First-principles data

| formula | space group | theory | ΔH_mix relative to Zn4S3Se (Amm2) and Cd4S3Se (Amm2) [meV atom⁻¹] |
|---|---|---|---|
| orthorhombic Zn2Cd2S3Se | No. 38 | r²SCAN | 16.77 |